Computed values

HSE06 on r2SCAN+rVV10 geometries gives layered hexagonal phase of GaN containing zinc at 8.33% and hafnium at 8.33% of the cation sites, constrained to stay flat (clamped to the wurtzite phase's (0001) plane at 0% biaxial strain, one quasi-random Ga40Zn4Hf4N48 cell) (remark: not checked against measurements) a valence band maximum relative to that of the wurtzite film, aligned at the anions of 0.32 eV and a lowest unoccupied eigenvalue with the wurtzite film's set to zero (anion alignment) of 0.15 eV.